Calculated properties

Zn2In3AlO8 (space group #166) | SevenNet-l3i5+D3(BJ) (machine-learned potential) (remark: without LO-TO splitting) | highest zone-center phonon 610 cm⁻¹
CaZnOTe (space group #186) | MACE-MPA-0 (machine-learned potential) (remark: without LO-TO splitting) | highest zone-center phonon 553 cm⁻¹
Cs2KIrO6 (space group #225) | DFT-LDA (remark: without LO-TO splitting) | highest zone-center phonon 812 cm⁻¹
C16Cl8N2 (space group P-1) | HSE06+D3(BJ) (remark: without LO-TO splitting) | highest zone-center phonon 2333 cm⁻¹
Sc3AlO (space group #221) | GGA-PBEsol (remark: without LO-TO splitting) | highest zone-center phonon 508 cm⁻¹
GaAl3N2P2 (space group #156) | GGA-PBEsol (remark: without LO-TO splitting) | highest zone-center phonon 686 cm⁻¹
KMnVF6 (space group #149) | CHGNet 0.3.0 (machine-learned potential) (remark: without LO-TO splitting) | highest zone-center phonon 392 cm⁻¹
C5Cl8F4N2O (space group C2/c) | rVV10 (remark: without LO-TO splitting) | highest zone-center phonon 1033 cm⁻¹
HfMo2VO8 (space group #21) | PET-OMat-S (machine-learned potential) (remark: not the ground state; without LO-TO splitting) | highest zone-center phonon 751 cm⁻¹
Fe4IrGa5 (space group #123) | SevenNet-l3i5 (machine-learned potential) (remark: without LO-TO splitting) | highest zone-center phonon 217 cm⁻¹
HgZnSSe (space group #160), -1.5% (0001) biaxial strain | Stillinger-Weber (force field) (remark: without LO-TO splitting) | highest zone-center phonon 434 cm⁻¹
Ba2RhZnSe6 (space group #225) | MACE-MPA-0 (machine-learned potential) (remark: without LO-TO splitting) | highest zone-center phonon 187 cm⁻¹
HfAuSiAs (space group #129) | MACE-MPA-0 (machine-learned potential) (remark: without LO-TO splitting) | highest zone-center phonon 272 cm⁻¹
SnSSe (space group #186), +3% (0001) biaxial strain | DFT-LDA (remark: without LO-TO splitting) | highest zone-center phonon 299 cm⁻¹
SrCaIrRh3 (space group R3m) | PET-MAD-S 1.6 (machine-learned potential) (remark: without LO-TO splitting) | highest zone-center phonon 221 cm⁻¹
Sc6ZnAl5 (space group #65) | PET-OMat-S (machine-learned potential) (remark: without LO-TO splitting) | highest zone-center phonon 322 cm⁻¹